## Hf (hafnium), slab model of the (101̄0) surface, about 11 Å thick, with Zr for the outermost Hf
GGA-PBE results
⟨d_NN⟩: 3.114 Å
thickness between the outermost atoms: 9.117 Å
shortest interatomic distance between a substituted site and the remainder of the film: 3.125 Å

## SnS (tin monosulfide) (Pnma), (010) face, 4.0 Å film
GGA-PBEsol results
⟨d_NN⟩: 2.551 Å
separation of the film's two opposite outermost atomic planes: 1.944 Å
minimum distance between any two atoms: 2.551 Å

## WMoSi4, (010) film, about 8 Å thick ({001} on the underlying tetragonal axes), with As for the outermost Si
GGA-PBE results
⟨d_NN⟩: 2.639 Å
thickness between the outermost atoms: 6.846 Å
shortest interatomic distance between a substituted site and the remainder of the film: 2.717 Å

## TiNbAl4 (Amm2), (010) surface, 7.8 Å film
GGA-PBE results
⟨d_NN⟩: 2.723 Å
separation of the film's two opposite outermost atomic planes: 6.109 Å
minimum distance between any two atoms: 2.653 Å

## (100) orthorhombic copper diselenide surface, 7.5 Å film
GGA-PBEsol results
⟨d_NN⟩: 2.369 Å
separation of the film's two opposite outermost atomic planes: 6.854 Å
minimum distance between any two atoms: 2.350 Å

## (100) GaScN₂ surface (Pmn2₁), 10.0 Å film
GGA-PBEsol results
⟨d_NN⟩: 1.942 Å
separation of the film's two opposite outermost atomic planes: 8.620 Å
minimum distance between any two atoms: 1.859 Å

## MoP₂ (molybdenum diphosphide) (Cmc2₁), (010) face, 5.6 Å film
GGA-PBEsol results
⟨d_NN⟩: 2.283 Å
separation of the film's two opposite outermost atomic planes: 4.547 Å
minimum distance between any two atoms: 2.201 Å

## MgZnF4, (100) film, about 13 Å thick ({110} on the underlying tetragonal axes), with Cl for the outermost F
GGA-PBE results
⟨d_NN⟩: 2.059 Å
thickness between the outermost atoms: 13.95 Å
shortest interatomic distance between a substituted site and the remainder of the film: 2.348 Å

## SnP (tin monophosphide) (I4mm), (110) face, 10.8 Å film
GGA-PBEsol results
⟨d_NN⟩: 2.623 Å
separation of the film's two opposite outermost atomic planes: 8.107 Å
minimum distance between any two atoms: 2.609 Å

## (001) SnSi₂O₆ surface (C2/c), 7.7 Å film
GGA-PBE results
⟨d_NN⟩: 1.681 Å
separation of the film's two opposite outermost atomic planes: 8.892 Å
minimum distance between any two atoms: 1.582 Å

## (0001) corundum-type rhodium(III) oxide surface, 9.4 Å film
GGA-PBE results
⟨d_NN⟩: 1.998 Å
separation of the film's two opposite outermost atomic planes: 8.090 Å
minimum distance between any two atoms: 1.934 Å

## (100) NiAuLi₂O₄ surface (I4̄m2), 8.6 Å film
GGA-PBE results
⟨d_NN⟩: 1.975 Å
separation of the film's two opposite outermost atomic planes: 6.921 Å
minimum distance between any two atoms: 1.833 Å

## (112̄0) B₃BiAsSb surface (P3m1), 3.7 Å film
GGA-PBEsol results
⟨d_NN⟩: 2.094 Å
separation of the film's two opposite outermost atomic planes: 2.613 Å
minimum distance between any two atoms: 1.958 Å

## YAlO₃ (yttrium orthoaluminate) (R3̄c), (112̄0) face, 5.3 Å film
GGA-PBE results
⟨d_NN⟩: 1.928 Å
separation of the film's two opposite outermost atomic planes: 4.489 Å
minimum distance between any two atoms: 1.816 Å

## Pb6S5Se (C2/m), (010) surface, 6.3 Å film
GGA-PBEsol results
⟨d_NN⟩: 2.875 Å
separation of the film's two opposite outermost atomic planes: 4.054 Å
minimum distance between any two atoms: 2.863 Å

## (100) Al₂Cu₃ surface (C2/m), 10.6 Å film
GGA-PBEsol results
⟨d_NN⟩: 2.486 Å
separation of the film's two opposite outermost atomic planes: 9.088 Å
minimum distance between any two atoms: 2.476 Å

## (112̄0) Zn₂SSe surface (R3m), 3.9 Å film
GGA-PBEsol results
⟨d_NN⟩: 2.278 Å
separation of the film's two opposite outermost atomic planes: 2.490 Å
minimum distance between any two atoms: 2.240 Å

## InGa2N3 (Imm2), (010) surface, 15.0 Å film
GGA-PBE results
⟨d_NN⟩: 1.976 Å
separation of the film's two opposite outermost atomic planes: 13.62 Å
minimum distance between any two atoms: 1.884 Å

## CrSeTe (P3m1), atomically thin sheet, 1 layer
rev-vdW-DF2 results
⟨d_NN⟩: 2.541 Å
thickness between the outermost atoms: 3.165 Å
unit-cell parameter a: 3.537 Å

## (112̄0) AlGaAsSb surface (R3m), 4.2 Å film
GGA-PBEsol results
⟨d_NN⟩: 2.461 Å
separation of the film's two opposite outermost atomic planes: 2.891 Å
minimum distance between any two atoms: 2.407 Å

## AuSb2 (Pa-3), (001) surface, 10.2 Å film
GGA-PBE results
⟨d_NN⟩: 2.747 Å
separation of the film's two opposite outermost atomic planes: 8.142 Å
minimum distance between any two atoms: 2.723 Å

## orthorhombic PtSi (Pnma), (010) surface, 7.2 Å film
GGA-PBEsol results
⟨d_NN⟩: 2.370 Å
separation of the film's two opposite outermost atomic planes: 5.372 Å
minimum distance between any two atoms: 2.343 Å

## (110) AlCu surface (P4/mmm), 4.1 Å film
GGA-PBE results
⟨d_NN⟩: 2.589 Å
separation of the film's two opposite outermost atomic planes: 2.097 Å
minimum distance between any two atoms: 2.589 Å

## (101) CuAl2-type In₂Ag surface, 4.5 Å film
GGA-PBE results
⟨d_NN⟩: 2.913 Å
separation of the film's two opposite outermost atomic planes: 3.259 Å
minimum distance between any two atoms: 2.907 Å

## ZnO (P42/mnm), (100) surface, 5.6 Å film
GGA-PBE results
⟨d_NN⟩: 1.891 Å
separation of the film's two opposite outermost atomic planes: 3.140 Å
minimum distance between any two atoms: 1.876 Å

## (110) rock-salt scandium nitride surface (Fm3̄m), 9.5 Å film
GGA-PBEsol results
⟨d_NN⟩: 2.106 Å
separation of the film's two opposite outermost atomic planes: 7.659 Å
minimum distance between any two atoms: 2.081 Å

## (111) L12 scandium trialuminide surface, 11.8 Å film
GGA-PBEsol results
⟨d_NN⟩: 2.842 Å
separation of the film's two opposite outermost atomic planes: 9.666 Å
minimum distance between any two atoms: 2.830 Å

## Bi₂Sb₄Se₉, atomically thin sheet
r²SCAN results
⟨d_NN⟩: 2.838 Å
thickness between the outermost atoms: 6.934 Å
unit-cell parameter a: 4.075 Å
b-axis length: 21.21 Å
average distance from Se to its 3 nearest neighbors: 2.880 Å

## (110) FeCrV₂ surface (P4/mmm), 8.1 Å film
GGA-PBEsol results
remark: doubtful
⟨d_NN⟩: 2.397 Å
separation of the film's two opposite outermost atomic planes: 6.050 Å
minimum distance between any two atoms: 2.307 Å

## (112̄0) AgAu surface (P6̄m2), 5.7 Å film
GGA-PBEsol results
⟨d_NN⟩: 2.737 Å
separation of the film's two opposite outermost atomic planes: 4.166 Å
minimum distance between any two atoms: 2.688 Å

## (010) HgPd₂Pt surface (C2/m), 4.4 Å film
GGA-PBE results
⟨d_NN⟩: 2.741 Å
separation of the film's two opposite outermost atomic planes: 3.216 Å
minimum distance between any two atoms: 2.578 Å

## (112̄0) ZrCdCSe surface (P3m1), 8.0 Å film
GGA-PBE results
⟨d_NN⟩: 2.300 Å
separation of the film's two opposite outermost atomic planes: 6.088 Å
minimum distance between any two atoms: 2.083 Å